Calculations on a (100)-oriented tetragonal In5PAs2Sb2 surface (I-4m2, #119) (4.4 Å film) with PBEsol yield an E_surf of 0.4 J/m².
Calculations on a (100)-oriented orthorhombic Ba3Sr2Pt surface (Immm, #71) (8.8 Å film) with HSE06 (remark: doubtful: it includes the strain energy of another functional's geometry) yield an E_surf of 0.4 J/m².
With SevenNet-l3i5 (machine-learned potential), we obtain for a (10-11)-oriented rhombohedral Pt3Zn2 surface (R-3m, #166) (9.7 Å film) an E_surf of 1.5 J/m².
Calculations on a (10-10)-oriented trigonal Y2ZrN3 surface (P-3m1, #164) (11.6 Å film) with PBEsol yield an E_surf of 2.5 J/m².
Calculations on a (11-20)-oriented rhombohedral GaAl3PSb3 surface (R3m, #160) (10.6 Å film) with PET-OMat-S (machine-learned potential) yield an E_surf of 0.5 J/m².
Calculations on a (100)-oriented orthorhombic InAl2NP2 surface (Imm2, #44) (7.5 Å film) with r2SCAN+D4 yield an E_surf of 1.1 J/m².
With LDA, we obtain for the (100) surface of TlGaSe2 (I4/mcm) (15.9 Å film) (remark: doubtful: it includes the strain energy of another functional's geometry) an E_surf of 0.3 J/m².
With PBEsol, we obtain for a (010)-oriented orthorhombic ordered Ga0.5Al0.5N surface (Pna21, #33) (15.7 Å film) an E_surf of 2.2 J/m².
Calculations on a (110)-oriented tetragonal GdPtSi surface (I41md, #109) (11.6 Å film) with HSE06 (remark: doubtful: it includes the strain energy of another functional's geometry) yield an E_surf of 1.4 J/m².
Calculations on a (0001)-oriented rhombohedral Co3Ga4 surface (R-3m, #166) (12.8 Å film) with HSE06 (remark: doubtful: it includes the strain energy of another functional's geometry) yield an E_surf of 1.5 J/m².
Calculations on a (110)-oriented tetragonal Ti4IrCu surface (P4/mmm, #123) (6.4 Å film) with SevenNet-l3i5 (machine-learned potential) yield an E_surf of 1.6 J/m².
Calculations on the (110) surface of Ga2SiSe (I-42d) (6.0 Å film) with LDA (remark: doubtful: it includes the strain energy of another functional's geometry) yield an E_surf of 0.8 J/m².
Calculations on the (010) surface of Ti2AgAl3 (Cmmm) (12.4 Å film) with HSE06 (remark: doubtful: it includes the strain energy of another functional's geometry) yield an E_surf of 2.0 J/m².
With BEEF-vdW, we obtain for the (100) surface of Cu2BSe3 (Cmc21) (11.0 Å film) (remark: doubtful: it includes the strain energy of another functional's geometry) an E_surf of 0.3 J/m².
With optB88-vdW, we obtain for a (10-11)-oriented rhombohedral Ni3Cu2 surface (R-3m, #166) (4.3 Å film) (remark: doubtful: it includes the strain energy of another functional's geometry) an E_surf of 2.4 J/m².
With r2SCAN, we obtain for the (001) surface of TiNb4C4 (I4/m) (4.4 Å film) an E_surf of 2.0 J/m².
With LDA, we obtain for a (110)-oriented chalcopyrite Ga0.5Al0.5As surface (6.0 Å film) (remark: doubtful: it includes the strain energy of another functional's geometry) an E_surf of 0.9 J/m².
Calculations on a (100)-oriented monoclinic Ca4PdIn surface (C2/c, #15) (8.5 Å film) with HSE06 (remark: doubtful: it includes the strain energy of another functional's geometry) yield an E_surf of 0.6 J/m².
With PET-OMAD-S (machine-learned potential), we obtain for a (11-20)-oriented hexagonal Sc2InSe surface (P63/mmc, #194) (5.4 Å film) an E_surf of 1.0 J/m².
With MACE-MPA-0 (machine-learned potential), we obtain for a (10-10)-oriented hexagonal LaIrSn surface (P-62m, #189) (6.4 Å film) an E_surf of 1.0 J/m².
Calculations on a (010)-oriented orthorhombic YRhGa surface (Pnma, #62) (4.3 Å film) with r2SCAN+SOC (remark: doubtful: it includes the strain energy of another functional's geometry) yield an E_surf of 1.4 J/m².
Calculations on a (100)-oriented Rh2O3(II)-type gallium(III) oxide surface (3.7 Å film) with r2SCAN+D3(BJ) yield an E_surf of 1.6 J/m².
Calculations on a (010)-oriented orthorhombic ordered K0.5Li0.5Br surface (Cmcm, #63) (7.2 Å film) with PBEsol yield an E_surf of 0.2 J/m².
Calculations on a (110)-oriented tetragonal FeRhPd surface (P4/nmm, #129) (7.6 Å film) with r2SCAN (remark: doubtful: it includes the strain energy of another functional's geometry) yield an E_surf of 2.0 J/m².
Calculations on a (001)-oriented monoclinic V5Se2S2 surface (C2/m, #12) (12.9 Å film) with LDA (remark: doubtful: it includes the strain energy of another functional's geometry) yield an E_surf of 0.9 J/m².
With r2SCAN-L, we obtain for the (110) surface of CsCl-type CaPd (Pm-3m) (12.3 Å film) (remark: doubtful: it includes the strain energy of another functional's geometry) an E_surf of 0.7 J/m².
Calculations on a (100)-oriented tetragonal ZrNbGa surface (I4/mmm, #139) (7.6 Å film) with r2SCAN+SOC (remark: doubtful: it includes the strain energy of another functional's geometry) yield an E_surf of 2.2 J/m².
With PET-MAD-S 1.6+D3(BJ) (machine-learned potential), we obtain for a (11-20)-oriented rhombohedral copper indium sulfide surface (R3m, #160) (5.8 Å film) an E_surf of 0.6 J/m².
With PET-OMAD-S (machine-learned potential), we obtain for the (11-20) surface of VNiGa (P63/mmc) (8.2 Å film) an E_surf of 2.0 J/m².
Calculations on the (110) surface of Ta5WMo4 (P4/mmm) (6.8 Å film) with r2SCAN yield an E_surf of 3.0 J/m².
With r2SCAN, we obtain for a (11-20)-oriented rhombohedral Sr2NiCu surface (R3m, #160) (6.2 Å film) an E_surf of 0.7 J/m².
Calculations on a (110)-oriented tetragonal HfTi4C2N3 surface (I4mm, #107) (4.3 Å film) with PBEsol yield an E_surf of 1.8 J/m².